Simulation summary

| formula | space group | case | method | remark | substitutional energy [eV] |
|---|---|---|---|---|---|
| Sn4SeTe3 | P2/c | As substituting for Se, 1 in 4 | LAK | doubtful: it includes the strain energy of another functional's geometry | -0.1 |